We ran AM05 on Al2BaCu (space group R-3m, rhombohedral) (constrained to the BaPtAl2 lattice) and found that its electronic DOS in a window of about ±0.2 eV centered on the Fermi energy is 0.799 states/eV per atom and its average Fermi velocity is 3.959 10⁵ m/s.
We ran BEEF-vdW on AgIn2 (space group Fm-3m) and found that its electronic DOS in a window of about ±0.2 eV centered on the Fermi energy is 0.407 states/eV per atom, its average Fermi velocity is 11.70 10⁵ m/s, its direction-averaged Drude plasma frequency is 7.437 eV and its ρ_0λ averaged over transport directions is 10.68 10⁻¹⁶ Ω m².
When Al5CuPt2 (space group Pm, monoclinic) (constrained to the Ni2CuAl5 lattice) is calculated with SCAN, the electronic DOS in a window of about ±0.2 eV centered on the Fermi energy is 0.268 states/eV per atom.
When CMoTi (space group P31m, trigonal) is calculated with HSE12, the electronic DOS in a window of about ±0.2 eV centered on the Fermi energy is 0.343 states/eV per atom.
We ran rev-vdW-DF2 on CoNiRuW (space group Pmmm, orthorhombic) (+3% biaxial (001) strain at constant perpendicular cell length) and found that its electronic DOS in a window of about ±0.2 eV centered on the Fermi energy is 0.811 states/eV per atom, its average Fermi velocity is 2.574 10⁵ m/s, its spin polarization near the Fermi level is -31.35 % and its largest atomic spin magnetic moment is 0.639 μ_B.
When RhSn2 (space group Fm-3m, cubic) is calculated with LDA, the electronic DOS in a window of about ±0.2 eV centered on the Fermi energy is 0.404 states/eV per atom and the average Fermi velocity is 8.166 10⁵ m/s.
We ran rMS-RPBEl on HfSi (space group Fm-3m, cubic) and found that its electronic DOS in a window of about ±0.2 eV centered on the Fermi energy is 0.274 states/eV per atom and its average Fermi velocity is 4.585 10⁵ m/s.
When CMgTa2 (space group P6_3/mmc, hexagonal) is calculated with PBEsol, the electronic DOS in a window of about ±0.2 eV centered on the Fermi energy is 0.361 states/eV per atom, the isotropic shear modulus μ (Hill approximation) is 91.68 GPa, the polycrystalline Young's modulus (Hill) is 228.6 GPa, the C11 is 303.7 GPa, the C12 is 128.2 GPa and the C13 is 70.41 GPa.
We ran N12 on S4ScZn3 (space group Cmmm, orthorhombic) and found that its electronic DOS in a window of about ±0.2 eV centered on the Fermi energy is 0.361 states/eV per atom.
When N4NbZr3 (space group Pmmm, orthorhombic) is calculated with HSE12s, the electronic DOS in a window of about ±0.2 eV centered on the Fermi energy is 0.318 states/eV per atom.
We ran r²SCAN on ordered Hf0.75Ti0.25C (space group Cmmm, orthorhombic) and found that its electronic DOS in a window of about ±0.2 eV centered on the Fermi energy is 0.125 states/eV per atom.
When AlSe (space group P6_3/mmc, hexagonal) is calculated with MS2, the electronic DOS in a window of about ±0.2 eV centered on the Fermi energy is 0.318 states/eV per atom and the average Fermi velocity is 7.624 10⁵ m/s.
When WCu2 (space group I4/mmm) (on the lattice of TaCu2) is calculated with BEEF-vdW, the electronic DOS in a window of about ±0.2 eV centered on the Fermi energy is 0.589 states/eV per atom and the average Fermi velocity is 4.993 10⁵ m/s.
We ran MS0 on As2SSc3 (space group P-3m1, trigonal) (+3.6% biaxial (0001) strain at constant perpendicular cell length) and found that its electronic DOS in a window of about ±0.2 eV centered on the Fermi energy is 0.313 states/eV per atom, its elastic strain energy is 28.65 meV/atom and its average in-plane stress (σ_xx + σ_yy)/2 (tensile > 0) is 6.745 GPa.
We ran PBEsol on RuZn6 (space group Fm-3m, cubic) and found that its electronic DOS in a window of about ±0.2 eV centered on the Fermi energy is 0.409 states/eV per atom, its isotropic shear modulus μ (Hill approximation) is 56.42 GPa, its polycrystalline Young's modulus (Hill) is 146.8 GPa, its C11 is 165.4 GPa, its C12 is 101.5 GPa and its C44 is 82.50 GPa.
When MnSe2 (space group P63/mmc) is calculated with r²SCAN+SOC (remark: not the ground state; doubtful), the electronic DOS in a window of about ±0.2 eV centered on the Fermi energy is 0.323 states/eV per atom.
We ran rev-vdW-DF2 on GeOSr3 (space group Pm-3m, cubic) (constrained to the Ca3GeO lattice) and found that its electronic DOS in a window of about ±0.2 eV centered on the Fermi energy is 0.039 states/eV per atom.
We ran LDA on MgCaAuAg (space group F-43m) and found that its electronic DOS in a window of about ±0.2 eV centered on the Fermi energy is 0.462 states/eV per atom and its average Fermi velocity is 8.084 10⁵ m/s.
We ran r²SCAN+rVV10 on TiAl3-type Pd3In (space group I4/mmm) and found that its electronic DOS in a window of about ±0.2 eV centered on the Fermi energy is 0.379 states/eV per atom and its average Fermi velocity is 6.953 10⁵ m/s.
When LuMo5 (space group P4/mmm, tetragonal) is calculated with PBEsol+SOC, the electronic DOS in a window of about ±0.2 eV centered on the Fermi energy is 0.770 states/eV per atom.
When Nb2TaMo (space group Pmmm) is calculated with PBEsol, the electronic DOS in a window of about ±0.2 eV centered on the Fermi energy is 1.109 states/eV per atom, the average Fermi velocity is 5.522 10⁵ m/s, the isotropic shear modulus μ (Hill approximation) is 48.51 GPa, the polycrystalline Young's modulus (Hill) is 135.3 GPa, the Poisson's ratio (Voigt–Reuss–Hill average) is 0.394 and the aggregate compressional wave velocity V_P is 4.938 km/s.
When GaNbY (space group P4/nmm, tetragonal) is calculated with rev-vdW-DF2, the electronic DOS in a window of about ±0.2 eV centered on the Fermi energy is 0.787 states/eV per atom.
We ran BEEF-vdW on YWO4 (space group Cmmm) (-3% biaxial strain in the (001) plane, other dimensions held) and found that its electronic DOS in a window of about ±0.2 eV centered on the Fermi energy is 0.422 states/eV per atom, its elastic strain energy is 30.23 meV/atom and its average in-plane stress (σ_xx + σ_yy)/2 (tensile > 0) is -12.37 GPa.
We ran HSE06 on rocksalt NTi (space group Fm-3m, cubic) (+0.5% equibiaxial strain in (001)) and found that its electronic DOS in a window of about ±0.2 eV centered on the Fermi energy is 0.333 states/eV per atom and its average Fermi velocity is 9.019 10⁵ m/s.